DFT results

Within r²SCAN+rVV10, the reaction Si-C + HF → Si-F + H-C of one molecule with one Si-C bond in a-SiCN:H with 39 at.% H (modeled as Si₃₆N₂₂C₂₈H₅₄) (at one 1.92 Å bond picked for a low transition state, with the attacked Si bonded to 2 N and 2 C, and the leaving C to 1 H and 3 Si at angles of 93°, 102° and 146° to the bond, in the product) (remark: the glass is a bond-switching model) is found to have a Bader charge on the attacked Si atom of 3.02 e, a leaving C Bader charge of -1.46 e, a Bader effective charge of the F atom originating from the molecule of -0.87 e and a partial charge (Bader) on the transferred H of 0.06 e.
The reaction Si-CH3 + H2S → Si-SH + CH4 of one molecule with one Si-CH3 bond in amorphous organosilicate dielectric (SiCOH) averaging 0.67 methyl groups per silicon atom (simulated as Si₂₇C₁₈O₄₅H₅₄) (at one 1.84 Å bond picked for a low transition state, with the attacked Si bonded to 3 O and 1 C, and the leaving C to 3 H and 1 Si at angles of 109°, 112° and 112° to the bond, with the molecule beside it, before it reacts) was studied in r²SCAN+rVV10 (remark: the glass is a bond-switching model), where its Bader charge on the attacked Si atom equals 3.16 e, its leaving C Bader charge equals -0.77 e, its Bader effective charge of the S atom originating from the molecule equals 0.11 e and its partial charge (Bader) on the transferred H equals -0.04 e.